Calculated properties

r2SCAN+rVV10 on rev-vdW-DF2 geometries predicts that an ordered monolayer of the alkyne C10H18 (R-C≡CH → RCC* + ½ H2, R = octyl) on bare Rh(111) surface (molecules packed at 5.36 per nm², 1 to a cell) (remark: not checked against measurements) has a monolayer formation energy per molecule from the uncoated substrate and the vapor (negative values favorable) of -2.76 eV and a work function of the bare surface of 5.25 eV.
rev-vdW-DF2 gives an ordered monolayer of the amine C8H19N (R-NH2 → RNH2*, R = octyl) on adsorbate-free hexagonal-phase La₂O₃(0001) (molecules packed at 2.99 per nm², 2 to a cell) (remark: not checked against measurements) a monolayer formation energy per molecule from the uncoated substrate and the vapor (negative values favorable) of -1.26 eV and a grafting energy per unit area from the vapour onto the ungrafted surface (negative = favourable) of -3.8 eV/nm².
optB88-vdW on rev-vdW-DF2 geometries gives an ordered monolayer of the carboxylic acid C8H8O2 (R-COOH → RCOO* + ½ H2, R = benzyl) on bare Cu(100) (3.94 molecules per nm², 2 per cell) (remark: not checked against measurements) a monolayer formation energy per molecule from the uncoated substrate and the vapor (negative values favorable) of -1.65 eV.
rev-vdW-DF2 gives an ordered monolayer of the phosphonic acid C12H11O3P (R-PO(OH)2 → RPO3H* + ½ H2, R = biphenyl-4-yl) on bare Pt(111) (3.75 molecules per nm², 1 per cell) (remark: not checked against measurements) a monolayer formation energy per molecule from the uncoated substrate and the vapor (negative values favorable) of -1.48 eV, a grafting energy per unit area from the vapour onto the ungrafted surface (negative = favourable) of -5.5 eV/nm² and a work function of the bare surface of 5.99 eV.
r2SCAN+rVV10 on rev-vdW-DF2 geometries gives an ordered monolayer of the thiol C7H8S (R-SH → RS* + H*, R = benzyl, H* on a surface anion) on bare wurtzite ZnO(10-10) (2.39 molecules per nm², 2 per cell) (remark: not checked against measurements) a monolayer formation energy per molecule from the uncoated substrate and the vapor (negative values favorable) of -2.65 eV.
BEEF-vdW on rev-vdW-DF2 geometries predicts that an ordered monolayer of the phosphonic acid C10H6F17O3P (R-PO(OH)2 → RPO3* + H2, R = 1H,1H,2H,2H-perfluorodecyl) on clean NiAl(110) (molecules packed at 2.47 per nm², 2 to a cell) (remark: not checked against measurements) has a monolayer formation energy per molecule from the uncoated substrate and the vapor (negative values favorable) of -2.62 eV and a work function of the bare surface of 4.89 eV.
optB88-vdW on rev-vdW-DF2 geometries predicts that an ordered monolayer of the phosphonic acid C12H24F3O3P (R-PO(OH)2 → RPO3H* + H*, R = 12,12,12-trifluorododecyl, H* on a surface anion) on bare GaN(10-10) (2.43 molecules per nm², 2 per cell) (remark: not checked against measurements; protons moved, so the layer isn't quite the equation's product) has a monolayer formation energy per molecule from the uncoated substrate and the vapor (negative values favorable) of -6.56 eV.
rev-vdW-DF2 predicts that an ordered monolayer of the phosphonic acid C11H23O3P (R-PO(OH)2 → RPO3H* + H*, R = undec-10-enyl, H* on a surface anion) on bare (001)-oriented monoclinic WO₃ surface (molecules packed at 3.69 per nm², 2 to a cell) (remark: not checked against measurements; protons moved, so the layer isn't quite the equation's product) has a monolayer formation energy per molecule from the uncoated substrate and the vapor (negative values favorable) of -2.69 eV and a grafting energy per unit area from the vapour onto the ungrafted surface (negative = favourable) of -9.9 eV/nm².
optB88-vdW on rev-vdW-DF2 geometries gives an ordered monolayer of the thiol C11H25NS (R-SH → RS* + ½ H2, R = 11-aminoundecyl) on clean RuAl(110) (molecules packed at 3.19 per nm², 2 to a cell) (remark: not checked against measurements; r2SCAN+rVV10's magnetism here may be an artefact) a monolayer formation energy per molecule from the uncoated substrate and the vapor (negative values favorable) of -3.35 eV.
optB88-vdW on rev-vdW-DF2 geometries predicts that an ordered monolayer of the amine C18H39N (R-NH2 → RNH2*, R = octadecyl) on bare Au(111) surface (molecules packed at 5.49 per nm², 2 to a cell) (remark: not checked against measurements; without the herringbone reconstruction; not every molecule is bonded to the surface) has a monolayer formation energy per molecule from the uncoated substrate and the vapor (negative values favorable) of -2.72 eV.
r2SCAN+rVV10 on rev-vdW-DF2 geometries gives an ordered monolayer of the amine C4H11N (R-NH2 → RNH2*, R = butyl) on clean ZrN(100) (molecules packed at 3.82 per nm², 2 to a cell) (remark: not checked against measurements) a monolayer formation energy per molecule from the uncoated substrate and the vapor (negative values favorable) of -1.31 eV and a work function of the bare surface of 2.29 eV.
r2SCAN+rVV10 on rev-vdW-DF2 geometries predicts that an ordered monolayer of the thiol C6H5F9S (R-SH → RS* + ½ H2, R = 1H,1H,2H,2H-perfluorohexyl) on bare Co(0001) (2.72 molecules per nm², 1 per cell) (remark: not checked against measurements) has a monolayer formation energy per molecule from the uncoated substrate and the vapor (negative values favorable) of -2.11 eV and a work function of the bare surface of 5.10 eV.
optB88-vdW on rev-vdW-DF2 geometries predicts that an ordered monolayer of the phosphonic acid C12H27O3P (R-PO(OH)2 → RPO3H* + ½ H2, R = dodecyl) on bare Ni(111) surface (molecules packed at 3.21 per nm², 1 to a cell) (remark: not checked against measurements) has a monolayer formation energy per molecule from the uncoated substrate and the vapor (negative values favorable) of -2.89 eV.
BEEF-vdW on rev-vdW-DF2 geometries gives an ordered monolayer of the amine C18H39N (R-NH2 → RNH2*, R = octadecyl) on bare rutile TiO2(110) (5.23 molecules per nm², 2 per cell) (remark: not checked against measurements; sensitive to the slab's thickness; not every molecule is bonded to the surface) a monolayer formation energy per molecule from the uncoated substrate and the vapor (negative values favorable) of -1.80 eV.
BEEF-vdW on rev-vdW-DF2 geometries gives an ordered monolayer of the aminosilane C6H17NSi (O-H* + R-SiMe2(NMe2) → O-SiMe2R* + HNMe2, R = ethyl) on fully OH-capped 4H-SiC(0001) surface, one OH per topmost Si (molecules packed at 3.05 per nm², 1 to a cell) (remark: not checked against measurements; on the hexagonally stacked one of this polytype's two terraces) a monolayer formation energy per molecule from the uncoated substrate and the vapor (negative values favorable) of -0.16 eV.
BEEF-vdW on rev-vdW-DF2 geometries gives an ordered monolayer of the alcohol C10H5F17O (R-OH → RO* + H*, R = 1H,1H,2H,2H-perfluorodecyl, H* on a surface anion) on clean AlN(101̄0) (molecules packed at 3.24 per nm², 1 to a cell) (remark: not checked against measurements) a monolayer formation energy per molecule from the uncoated substrate and the vapor (negative values favorable) of -3.88 eV.
r2SCAN+rVV10 on rev-vdW-DF2 geometries predicts that an ordered monolayer of the thiol C12H10S (R-SH → RS* + ½ H2, R = biphenyl-4-yl) on bare Al(111) surface (molecules packed at 4.15 per nm², 2 to a cell) (remark: not checked against measurements; a thicker slab binds a little more weakly) has a monolayer formation energy per molecule from the uncoated substrate and the vapor (negative values favorable) of -1.75 eV.
rev-vdW-DF2 predicts that an ordered monolayer of the carboxylic acid C7H6O2 (R-COOH → RCOO* + H*, R = phenyl, H* on a surface anion) on clean RuO₂(110) (molecules packed at 2.55 per nm², 1 to a cell) (remark: not checked against measurements; r2SCAN+rVV10's magnetism here may be an artefact; without spin, though the layer may be magnetic) has a monolayer formation energy per molecule from the uncoated substrate and the vapor (negative values favorable) of -2.89 eV and a grafting energy per unit area from the vapour onto the ungrafted surface (negative = favourable) of -7.4 eV/nm².
rev-vdW-DF2 predicts that an ordered monolayer of the thiol C11H24OS (R-SH → RS* + H*, R = 11-hydroxyundecyl, H* on a surface anion) on bare rutile SnO2(110) (3.11 molecules per nm², 2 per cell) (remark: not checked against measurements; sensitive to the slab's thickness) has a monolayer formation energy per molecule from the uncoated substrate and the vapor (negative values favorable) of -2.77 eV and a grafting energy per unit area from the vapour onto the ungrafted surface (negative = favourable) of -8.6 eV/nm².
rev-vdW-DF2 gives an ordered monolayer of the amine C4H11N (R-NH2 → RNH2*, R = butyl) on bare Re(0001) (3.81 molecules per nm², 1 per cell) (remark: not checked against measurements) a monolayer formation energy per molecule from the uncoated substrate and the vapor (negative values favorable) of -1.34 eV, a grafting energy per unit area from the vapour onto the ungrafted surface (negative = favourable) of -5.1 eV/nm² and a work function of the bare surface of 5.29 eV.
BEEF-vdW on rev-vdW-DF2 geometries predicts that an ordered monolayer of the thiol C10H5F17S (R-SH → RS* + H*, R = 1H,1H,2H,2H-perfluorodecyl, H* on a surface anion) on bare tetragonal SrTiO3(001), SrO-ended (molecules packed at 3.3 per nm², 1 to a cell) (remark: not checked against measurements) has a monolayer formation energy per molecule from the uncoated substrate and the vapor (negative values favorable) of -1.98 eV.
optB88-vdW on rev-vdW-DF2 geometries gives an ordered monolayer of the thiol C10H5F17S (R-SH → RS* + H*, R = 1H,1H,2H,2H-perfluorodecyl, H* on a surface anion) on clean MgO(100) (molecules packed at 3.25 per nm², 2 to a cell) (remark: not checked against measurements; protons moved, so the layer isn't quite the equation's product) a monolayer formation energy per molecule from the uncoated substrate and the vapor (negative values favorable) of -1.64 eV.
r2SCAN+rVV10 on rev-vdW-DF2 geometries gives an ordered monolayer of the alcohol C10H5F17O (R-OH → RO* + ½ H2, R = 1H,1H,2H,2H-perfluorodecyl) on bare Ir(111) (3.14 molecules per nm², 2 per cell) (remark: not checked against measurements; a thicker slab probably binds a little more strongly) a monolayer formation energy per molecule from the uncoated substrate and the vapor (negative values favorable) of -0.86 eV.
r2SCAN+rVV10 on rev-vdW-DF2 geometries predicts that an ordered monolayer of the sulfonic acid C12H26O3S (R-SO3H → RSO3* + ½ H2, R = dodecyl) on bare Ag(111) surface (molecules packed at 3.97 per nm², 2 to a cell) (remark: not checked against measurements) has a monolayer formation energy per molecule from the uncoated substrate and the vapor (negative values favorable) of -2.03 eV and a work function of the bare surface of 4.55 eV.
optB88-vdW on rev-vdW-DF2 geometries predicts that an ordered monolayer of the amine C12H27N (R-NH2 → RNH2*, R = dodecyl) on clean rutile GeO₂(110) (molecules packed at 2.8 per nm², 1 to a cell) (remark: not checked against measurements; sensitive to the slab's thickness) has a monolayer formation energy per molecule from the uncoated substrate and the vapor (negative values favorable) of -3.16 eV.
optB88-vdW on rev-vdW-DF2 geometries gives an ordered monolayer of the carboxylic acid C12H22O2 (R-COOH → RCOO* + ½ H2, R = undec-10-enyl) on bare Ru(0001) surface (molecules packed at 3.97 per nm², 1 to a cell) (remark: not checked against measurements) a monolayer formation energy per molecule from the uncoated substrate and the vapor (negative values favorable) of -2.53 eV.
BEEF-vdW on rev-vdW-DF2 geometries predicts that an ordered monolayer of the thiol C6HF5S (R-SH → RS* + H*, R = pentafluorophenyl, H* on a surface anion) on bare monoclinic HfO2(001) (3.79 molecules per nm², 2 per cell) (remark: not checked against measurements; the surface may rebuild to a lower form) has a monolayer formation energy per molecule from the uncoated substrate and the vapor (negative values favorable) of -1.17 eV.
optB88-vdW on rev-vdW-DF2 geometries gives an ordered monolayer of the phosphonic acid C18H39O3P (R-PO(OH)2 → RPO3H* + ½ H2, R = octadecyl) on bare W(110) surface (molecules packed at 4.72 per nm², 1 to a cell) (remark: not checked against measurements) a monolayer formation energy per molecule from the uncoated substrate and the vapor (negative values favorable) of -5.00 eV.
BEEF-vdW on rev-vdW-DF2 geometries gives an ordered monolayer of the alcohol C12H26O (R-OH → RO* + ½ H2, R = dodecyl) on clean TiN(100) (molecules packed at 3.2 per nm², 2 to a cell) (remark: not checked against measurements) a monolayer formation energy per molecule from the uncoated substrate and the vapor (negative values favorable) of -1.87 eV and a work function of the bare surface of 3.14 eV.
r2SCAN+rVV10 on rev-vdW-DF2 geometries gives an ordered monolayer of the carboxylic acid C9H18O2 (R-COOH → RCOO* + ½ H2, R = octyl) on bare β-Mo2N(001) (5.54 molecules per nm², 1 per cell) (remark: not checked against measurements; r2SCAN+rVV10's magnetism here may be an artefact; the uncoated surface has a lower, rebuilt form) a monolayer formation energy per molecule from the uncoated substrate and the vapor (negative values favorable) of -3.24 eV.
BEEF-vdW on rev-vdW-DF2 geometries predicts that an ordered monolayer of the thiol C6H6S (R-SH → RS* + H*, R = phenyl, H* on a surface anion) on clean β-Ga₂O₃ (010) surface (molecules packed at 2.91 per nm², 2 to a cell) (remark: not checked against measurements; the uncoated surface has a lower, rebuilt form) has a monolayer formation energy per molecule from the uncoated substrate and the vapor (negative values favorable) of -2.07 eV.
rev-vdW-DF2 gives an ordered monolayer of the phosphonic acid C6H2F5O3P (R-PO(OH)2 → RPO3H* + ½ H2, R = pentafluorophenyl) on bare Ta(110) (3.26 molecules per nm², 2 per cell) (remark: not checked against measurements) a monolayer formation energy per molecule from the uncoated substrate and the vapor (negative values favorable) of -3.59 eV, a grafting energy per unit area from the vapour onto the ungrafted surface (negative = favourable) of -11.7 eV/nm² and a work function of the bare surface of 4.96 eV.